Simulation summary

According to optB88-vdW, the (111) cubic PtLi<sub>2</sub>H<sub>6</sub> surface in Fm-3m (3.8 Å film) has an E<sub>vac</sub> − E<sub>VBM</sub> of 6.49 eV. At the DFT-PBEsol level, the (100) tetragonal VY<sub>2</sub>AsO<sub>8</sub> surface in I-4m2 (3.5 Å film) shows an E<sub>vac</sub> − E<sub>VBM</sub> of 7.15 eV. According to WC, the (110) surface of SrSbO2Cl in P21/m (10.5 Å film) has an E<sub>vac</sub> − E<sub>VBM</sub> of 5.82 eV. At the DFT-r2SCAN level, the (10-10) trigonal Pb<sub>6</sub>STe<sub>5</sub> surface in P-3m1 (11.7 Å film) shows an E<sub>vac</sub> − E<sub>VBM</sub> of 4.77 eV. According to DFT-HSE06, the (10-10) trigonal RhKSe<sub>2</sub> surface in P-3m1 (9.9 Å film) has an E<sub>vac</sub> − E<sub>VBM</sub> of 4.63 eV. According to DFT-PBEsol, an arsenic dopant on a sulfur site (AsS) in a sheet of SnSSe (1 in 12) has an E<sub>vac</sub> − E<sub>VBM</sub> of 6.03 eV. According to DFT (LDA), the (11-20) trigonal Cd<sub>2</sub>KCsP<sub>2</sub> surface in P-3m1 (6.6 Å film) has an E<sub>vac</sub> − E<sub>VBM</sub> of 3.85 eV. At the DFT-HSE06 level, a (11-20) slab of HgSrO<sub>2</sub> (about 12 Å thick, with Zn for the outermost Hg) shows an E<sub>vac</sub> − E<sub>VBM</sub> of 5.33 eV. According to WC, the (010) monoclinic Sn<sub>2</sub>Te<sub>5</sub> surface in C2/m (10.7 Å film) has an E<sub>vac</sub> − E<sub>VBM</sub> of 4.53 eV. According to DFT-r2SCAN, the (11-20) rhombohedral AlZnSbTe surface in R3m (6.5 Å film) has an E<sub>vac</sub> − E<sub>VBM</sub> of 5.31 eV. According to DFT-PBEsol, the (010) monoclinic HfTl<sub>2</sub>Se<sub>3</sub> surface in P2<sub>1</sub>/m (4.0 Å film) has an E<sub>vac</sub> − E<sub>VBM</sub> of 5.51 eV. According to HISS, the (100) orthorhombic CuGdO<sub>3</sub> surface in Pnma (6.2 Å film) has an E<sub>vac</sub> − E<sub>VBM</sub> of 7.26 eV. According to DFT-HSE06, the (100) tetragonal GaIn<sub>4</sub>As<sub>2</sub>Sb<sub>3</sub> surface in I-4m2 (4.4 Å film) has an E<sub>vac</sub> − E<sub>VBM</sub> of 5.03 eV. According to DFT (LDA), a phosphorus dopant on a selenium site (PSe) (site 2 of 2) in a sheet of Mo<sub>2</sub>SSe<sub>2</sub>Te (1 in 12) (remark: doubtful) has an E<sub>vac</sub> − E<sub>VBM</sub> of 4.88 eV. At the DFT (LDA) level, a 2D sheet of orthorhombic GaSF in Pnnm (4 layers) shows an E<sub>vac</sub> − E<sub>VBM</sub> of 8.59 eV. According to DFT-HSE06, the (10-10) trigonal CdPb<sub>2</sub>Se<sub>3</sub> surface in P-3m1 (10.9 Å film) has an E<sub>vac</sub> − E<sub>VBM</sub> of 5.24 eV. According to DFT-HSE06, the (110) orthorhombic AgHS surface in Ama2 (10.8 Å film) has an E<sub>vac</sub> − E<sub>VBM</sub> of 6.01 eV. According to DFT-PBEsol, the (11-20) surface of LiTl2GaF6 in P-3m1 (8.8 Å film) has an E<sub>vac</sub> − E<sub>VBM</sub> of 7.23 eV. At the DFT-HSE06 level, the (101) surface of Pb2SSe in I41/amd (10.7 Å film) shows an E<sub>vac</sub> − E<sub>VBM</sub> of 4.82 eV. According to r2SCAN+SOC, the (100) surface of CaFeO3 in Pnma (5.3 Å film) has an E<sub>vac</sub> − E<sub>VBM</sub> of 6.10 eV. At the DFT-PBEsol level, the (110) surface of CsBr2 in I4/mmm (10.3 Å film) shows an E<sub>vac</sub> − E<sub>VBM</sub> of 5.59 eV. According to DFT-r2SCAN, the (010) orthorhombic VAg<sub>2</sub>BaS<sub>4</sub> surface in I222 (7.0 Å film) has an E<sub>vac</sub> − E<sub>VBM</sub> of 4.96 eV. According to r2SCAN+rVV10, the (010) monoclinic K<sub>2</sub>S<sub>2</sub>O<sub>5</sub> surface in P2<sub>1</sub>/m (9.2 Å film) has an E<sub>vac</sub> − E<sub>VBM</sub> of 5.89 eV. At the DFT-PBEsol level, the (001) surface of LaSbO4 in C2/c (8.2 Å film) shows an E<sub>vac</sub> − E<sub>VBM</sub> of 5.71 eV. According to DFT-PBEsol, a neutral tin monovacancy (VSn) (next to 1 S and 5 Se) in a sheet of Sn<sub>3</sub>S<sub>2</sub>Se<sub>4</sub> (27-atom cell) has an E<sub>vac</sub> − E<sub>VBM</sub> of 5.55 eV. According to EV93, the (100) surface of Pb4SnSSe4 in I4/m (19.1 Å film) has an E<sub>vac</sub> − E<sub>VBM</sub> of 4.07 eV. At the TM level, a 2D sheet of monoclinic SbAsO<sub>3</sub> in P2<sub>1</sub>/c (2 layers) shows an E<sub>vac</sub> − E<sub>VBM</sub> of 5.91 eV. At the DFT-HSE06 level, the (10-10) trigonal AlSiO<sub>3</sub> surface in P-31m (4.1 Å film) shows an E<sub>vac</sub> − E<sub>VBM</sub> of 6.45 eV. According to HISS+SOC, the (11-20) rhombohedral SnCdO<sub>3</sub> surface in R3c (8.3 Å film) has an E<sub>vac</sub> − E<sub>VBM</sub> of 8.07 eV. According to DFT (LDA), the (010) monoclinic Ge<sub>2</sub>Si<sub>2</sub>C surface in Cm (3.6 Å film) has an E<sub>vac</sub> − E<sub>VBM</sub> of 5.03 eV. According to r2SCAN+D3(BJ), the (001) cubic Ca<sub>2</sub>NF surface in Fd-3m (4.9 Å film) has an E<sub>vac</sub> − E<sub>VBM</sub> of 2.84 eV. At the mTASK level, the (010) monoclinic Bi<sub>3</sub>PS<sub>3</sub> surface in P2<sub>1</sub>/m (10.2 Å film) shows an E<sub>vac</sub> − E<sub>VBM</sub> of 4.54 eV.